{"formula": "second intermediate in the aqueous cleavage of the Si-N bond of Si(OSi(OH)3)(OH)2-NHSiH3 (a cluster model of nitride with silica on it) by HO2⁻ (keeping its O-O bond)", "case": "3 further explicit waters, etchant at 1 mol/L, associative path; at this point: adduct", "xc": "B3LYP-D4/C-PCM", "Si–N distance to the leaving group [angstrom]": 1.998}
{"formula": "amorphous mixed oxide of indium, gallium and zinc in the atomic proportions 5:1:3", "case": "O atom (bonded to 2 Ga and 1 Zn; 3.56 Å from the defect) at an O vacancy (charge 0; the missing O was bonded to 2 In, 1 Ga and 1 Zn; nearest metals In at 1.7 Å, In at 1.9 Å, Zn at 2.6 Å, Ga at 3.2 Å and Ga at 3.3 Å)", "xc": "LAK on r2SCAN geometries", "remark": "such values missed their lab check; a learned potential made the glass", "¹⁷O C_Q [MHz]": -4.30}
{"formula": "GaN(0001) with 3 Cl per 4 outermost Ga atoms", "case": "reaction Ga* + Cl* + H(Me2amd)(g) → Ga(Me2amd)* + HCl(g) (Me2amd = N,N'-dimethylacetamidinate) at a top Ga atom (originally bonded to 3 N and 2 Cl), simulation cell with a 1.05 nm² cross-section parallel to the surface", "xc": "r2SCAN+rVV10", "remark": "not checked against measurements; the polar slab has an unscreened field", "reaction energy of the ligand uptake step [eV]": 0.21}
{"formula": "α-cristobalite SiO2(101) with 4.9 single silanols per nm²", "case": "C atom (in C12H21O5Ti; bonded to 3 H and O; one of 2 alike) of the adsorbed product of the step O-Ti(C5Me5)(OMe)2* + O3 → O-Ti(OMe)2(C5Me5O3)* (earlier: Ti(C5Me5)(OMe)3 binds at O-H and loses OMe as MeOH), coverage 0.61 per nm²", "xc": "HSE06 ΔSCF on r2SCAN+rVV10 geometries", "remark": "not checked against measurements; the product may have lower forms", "core-level C 1s binding-energy shift (relative to C bonded to 3 H and O in gaseous Ti(C5Me5)(OMe)3) [eV]": 0.41}
{"formula": "GaAl3P4", "sg": "P-43m", "case": "Na on Al's site, an ordered alloy", "xc": "HSE06", "emission FWHM at 300 K for electron capture in charge state -1 [eV]": 0.33}
{"formula": "monoclinic ZrO2", "sg": "P21/c", "case": "Al on Zr's site next to a vacancy of O, charge +2, spin 1/2, on the O site with 3 Zr at a mean 2.09 Å, about C1 symmetry, nucleus: Zr with 7 O at 2.04 to 2.30 Å, 4.35 Å from the atom with the most spin", "xc": "PBEsol on HSE06 geometries", "e²qQ/h (⁹¹Zr) [MHz]": -25.4, "net spin within the atom's Voronoi cell [electrons]": 0.006}
{"formula": "cubic Ni3Al", "sg": "Pm-3m", "case": "Cu3Au-type (L1_2), tensile loading in the [111] direction, zero transverse and shear stresses", "xc": "PBEsol", "net magnetic moment M per 4-atom cell at tensile strain ε = 0% [Bohr magnetons]": 0.72, "net magnetic moment M per 4-atom cell at tensile strain ε = 1% [Bohr magnetons]": 0.73, "net magnetic moment M per 4-atom cell at tensile strain ε = 2.5% [Bohr magnetons]": 0.72, "net magnetic moment M per 4-atom cell at tensile strain ε = 5% [Bohr magnetons]": 0.71, "net magnetic moment M per 4-atom cell at tensile strain ε = 7.5% [Bohr magnetons]": 0.68, "net magnetic moment M per 4-atom cell at tensile strain ε = 10% [Bohr magnetons]": 0.64}
{"formula": "HfZrO4", "sg": "Pc", "case": "nearest-neighbor W_Hf–Y_Zr pair, alloy with ordered site occupancies, energetically preferred defect structure taken separately for each charge", "xc": "HSE06", "remark": "it may have changed its form; not checked against measurements", "strain-induced shift in formation energy under +2% in-plane biaxial strain on (001), q = +1, E_F = E_VBM [meV]": -259}
{"formula": "non-crystalline In2O3", "case": "O atom (bonded to 4 In; 2.54 Å from the defect) at an O vacancy (charge +2; the missing O was bonded to 4 In; nearest metals In at 2.2 Å, In at 2.6 Å, In at 2.7 Å, In at 2.8 Å and In at 3.6 Å)", "xc": "LAK on r2SCAN geometries", "remark": "such values missed their lab check; a learned potential made the glass; includes a lasting rearrangement of the glass", "¹⁷O C_Q [MHz]": -1.62}
{"formula": "reaction Ru(dmpd)2* → Ru(CH3C(CH)CHC(CH2)CH3)(dmpd)* + H* on Ru(10-15) precovered with 11.8 H per nm²", "case": "1.69 nm² cell, dmpd: 2,4-dimethylpentadienyl", "xc": "rev-vdW-DF2", "remark": "this method missed its lab check on clean surfaces' barriers; it binds differently on the clean surface", "ΔE_TS relative to the clean surface (gas-phase reference for both) [eV]": 2.33}
{"formula": "4H-SiC", "sg": "P63mc", "case": "Be on Si's site next to Mg on Si's site, 4H polytype, charge -1, spin 1/2, on the hexagonal site of Si and the hexagonal site of Si, about C1 symmetry, nucleus: Mg with 4 C at 2.06 to 2.19 Å, part of the defect, 2.17 Å from the atom with the most spin", "xc": "DD-PBE0 on HSE06 geometries", "remark": "may be spin-contaminated; the isotropic part lacks core polarization", "²⁵Mg Fermi contact term a_iso [MHz]": 6.65, "axial component b of the ²⁵Mg hyperfine tensor (A_∥ = A_iso + 2b) [MHz]": 2.21}
{"formula": "MgAl2O4 spinel", "case": "Ni_i defect", "xc": "DD-RSH-CAM", "remark": "a lower state may be missing; less sure for a partly filled d or f shell; the carriers may be the host's own; a charge may not be stable; the host's gap may be too wide; this method missed its lab check", "(+4/+3) CTL above the VBM [eV]": 0.46, "(+4/+3) CTL below the CBM [eV]": 8.78, "(+3/+2) CTL above the VBM [eV]": 0.75, "(+3/+2) CTL below the CBM [eV]": 8.48}